Calculated properties

We ran DFT (r2SCAN) on VRu₁₆Ca₇O₄₈ (P3̄1m) and found that its modulus of elasticity in shear is 51 GPa and its E is 133 GPa.

When ordered AgAlTe₀.₅Se₁.₅ (C2) is calculated with hybrid DFT (HSE06), the calculated minimum direct band gap is 2.18 eV and the calculated band gap with SOC is 2.09 eV.

We ran DFT (r2SCAN) on the (011) surface plane of AlMn₅Ti₆ (Immm) and found that its vacuum work function is 3.64 eV.

When Ti5Si3 (P63/mcm) is calculated with DFT (r2SCAN), the equilibrium crystal shape (ECS) elongation is 1, the flatness of the Wulff construction is 1.154, the surface area fraction of the dominant form on the equilibrium crystal shape is 33 %, the mean specific surface energy of the Wulff polyhedron is 2.27 J/m², the formation energy at a particle size of 5 nm is -0.533 eV per atom and the sphericity of the equilibrium crystal shape is 0.97.